* Li5 N3 Ni3 (P-62m), J ⟂ [0001] within the (11-20) surface plane, single crystal, Fuchs-Sondheimer-type diffuse surfaces with p = 0: r2SCAN + a Boltzmann size-effect model (remark: not checked against measurements; its bulk resistivity comes from a calculation that missed its lab check) 295 K resistivity of a 5 nm-thick film 135 micro-ohm cm, 295 K resistivity of a 10 nm-thick film 93.0 micro-ohm cm, 295 K resistivity of a 20 nm-thick film 70.2 micro-ohm cm
* LuOs2Si2 (I4/mmm), averaged over orientations, single crystal with fully diffuse surfaces: r2SCAN+SOC + a Boltzmann size-effect model (remark: not checked against measurements; its bulk resistivity comes from a calculation that missed its lab check) 295 K resistivity of a 5 nm-thick film 38.0 micro-ohm cm, 295 K resistivity of a 10 nm-thick film 31.5 micro-ohm cm, 295 K resistivity of a 20 nm-thick film 28.3 micro-ohm cm, 295 K resistivity of a 50 nm-thick film 26.5 micro-ohm cm
* 4H-Ag (P63/mmc), (10-10) top surface, current in that plane and perpendicular to [-12-10], single crystal with fully diffuse surfaces: r2SCAN + a Boltzmann size-effect model 295 K resistivity of a 5 nm-thick film 8.48 micro-ohm cm, 295 K resistivity of a 10 nm-thick film 5.71 micro-ohm cm, 295 K resistivity of a 20 nm-thick film 4.00 micro-ohm cm
* CsCl-type RuSi (Pm-3m), averaged over orientations, single crystal with fully diffuse surfaces: PBEsol + a Boltzmann size-effect model (remark: not checked against measurements; its bulk resistivity comes from a calculation that missed its lab check) 295 K resistivity of a 5 nm-thick film 17.6 micro-ohm cm, 295 K resistivity of a 10 nm-thick film 11.6 micro-ohm cm, 295 K resistivity of a 20 nm-thick film 8.19 micro-ohm cm, 295 K resistivity of a 50 nm-thick film 5.81 micro-ohm cm
* Hf2Si (I4/mcm), averaged over orientations, single crystal with fully diffuse surfaces: r2SCAN + a Boltzmann size-effect model (remark: not checked against measurements; its bulk resistivity comes from a calculation that missed its lab check) 295 K resistivity of a 5 nm-thick film 53.7 micro-ohm cm, 295 K resistivity of a 10 nm-thick film 40.8 micro-ohm cm, 295 K resistivity of a 20 nm-thick film 33.8 micro-ohm cm, 295 K resistivity of a 50 nm-thick film 29.6 micro-ohm cm
* Ni5Ga3 (Cmmm), (100) top surface, current in that plane and perpendicular to [001], single crystal with fully diffuse surfaces, with the a axis shorter than b: r2SCAN + a Boltzmann size-effect model (remark: not checked against measurements; its bulk resistivity comes from a calculation that missed its lab check) 295 K resistivity of a 5 nm-thick film 37.4 micro-ohm cm, 295 K resistivity of a 10 nm-thick film 27.6 micro-ohm cm, 295 K resistivity of a 20 nm-thick film 22.0 micro-ohm cm
* Cu3Al (Pmmn), averaged over orientations, single crystal with fully diffuse surfaces, with the a axis shorter than b: r2SCAN + a Boltzmann size-effect model (remark: not checked against measurements; its bulk resistivity comes from a calculation that missed its lab check) 295 K resistivity of a 5 nm-thick film 11.8 micro-ohm cm, 295 K resistivity of a 10 nm-thick film 8.45 micro-ohm cm, 295 K resistivity of a 20 nm-thick film 6.55 micro-ohm cm, 295 K resistivity of a 50 nm-thick film 5.33 micro-ohm cm
* Ru1 Sc1 Si1 (Pnma), J ⟂ [010] within the (001) surface plane, single crystal, Fuchs-Sondheimer-type diffuse surfaces with p = 0: r2SCAN + a Boltzmann size-effect model (remark: not checked against measurements; its bulk resistivity comes from a calculation that missed its lab check) 295 K resistivity of a 5 nm-thick film 153 micro-ohm cm, 295 K resistivity of a 10 nm-thick film 142 micro-ohm cm, 295 K resistivity of a 20 nm-thick film 137 micro-ohm cm
* orthorhombic Cu3Ge, (001)-oriented top face, current lying in the (001) plane and normal to [100], single-crystalline, specularity p = 0, a axis shorter than b: r2SCAN + a Boltzmann size-effect model (remark: not checked against measurements; its bulk resistivity comes from a calculation that missed its lab check) 295 K resistivity of a 5 nm-thick film 14.8 micro-ohm cm, 295 K resistivity of a 10 nm-thick film 11.3 micro-ohm cm, 295 K resistivity of a 20 nm-thick film 9.42 micro-ohm cm
* fluorite-type AuAl2, no grain boundaries, completely diffuse surface scattering, orientation average: r2SCAN+SOC + a Boltzmann size-effect model (remark: not checked against measurements; its bulk resistivity comes from a calculation that missed its lab check) 295 K resistivity of a 5 nm-thick film 17.5 micro-ohm cm, 295 K resistivity of a 10 nm-thick film 12.4 micro-ohm cm, 295 K resistivity of a 20 nm-thick film 9.60 micro-ohm cm, 295 K resistivity of a 50 nm-thick film 7.87 micro-ohm cm
* Ag2 Ge2 Sr1 (I4/mmm), J ⟂ [1-10] within the (111) surface plane, single crystal, Fuchs-Sondheimer-type diffuse surfaces with p = 0: r2SCAN + a Boltzmann size-effect model (remark: not checked against measurements; its bulk resistivity comes from a calculation that missed its lab check) 295 K resistivity of a 5 nm-thick film 20.0 micro-ohm cm, 295 K resistivity of a 10 nm-thick film 15.1 micro-ohm cm, 295 K resistivity of a 20 nm-thick film 12.5 micro-ohm cm
* Li2PdAl (F-43m), averaged over orientations, single crystal with fully diffuse surfaces: r2SCAN+SOC + a Boltzmann size-effect model (remark: not checked against measurements; its bulk resistivity comes from a calculation that missed its lab check) 295 K resistivity of a 5 nm-thick film 15.3 micro-ohm cm, 295 K resistivity of a 10 nm-thick film 11.5 micro-ohm cm, 295 K resistivity of a 20 nm-thick film 9.47 micro-ohm cm, 295 K resistivity of a 50 nm-thick film 8.26 micro-ohm cm
* Ge1 Mg1 Ni1 (Pnma), J ⟂ [100] within the (011) surface plane, single crystal, Fuchs-Sondheimer-type diffuse surfaces with p = 0: r2SCAN + a Boltzmann size-effect model (remark: not checked against measurements; its bulk resistivity comes from a calculation that missed its lab check) 295 K resistivity of a 5 nm-thick film 35.2 micro-ohm cm, 295 K resistivity of a 10 nm-thick film 25.7 micro-ohm cm, 295 K resistivity of a 20 nm-thick film 20.6 micro-ohm cm
* MgAg2Cd (Fm-3m), averaged over orientations, single crystal with fully diffuse surfaces: RPBE + a Boltzmann size-effect model (remark: not checked against measurements; its bulk resistivity comes from a calculation that missed its lab check) 295 K resistivity of a 5 nm-thick film 14.0 micro-ohm cm, 295 K resistivity of a 10 nm-thick film 9.91 micro-ohm cm, 295 K resistivity of a 20 nm-thick film 7.62 micro-ohm cm, 295 K resistivity of a 50 nm-thick film 6.17 micro-ohm cm
* L12 VRh3, J ⟂ [100] within the (001) surface plane, single crystal, Fuchs-Sondheimer-type diffuse surfaces with p = 0: r2SCAN + a Boltzmann size-effect model (remark: not checked against measurements; its bulk resistivity comes from a calculation that missed its lab check) 295 K resistivity of a 5 nm-thick film 20.8 micro-ohm cm, 295 K resistivity of a 10 nm-thick film 15.6 micro-ohm cm, 295 K resistivity of a 20 nm-thick film 12.8 micro-ohm cm
* Al2 Li1 Rh1 (Fm-3m), no grain boundaries, completely diffuse surface scattering, orientation average: r2SCAN+SOC + a Boltzmann size-effect model (remark: not checked against measurements; its bulk resistivity comes from a calculation that missed its lab check) 295 K resistivity of a 5 nm-thick film 16.7 micro-ohm cm, 295 K resistivity of a 10 nm-thick film 12.8 micro-ohm cm, 295 K resistivity of a 20 nm-thick film 10.7 micro-ohm cm, 295 K resistivity of a 50 nm-thick film 9.43 micro-ohm cm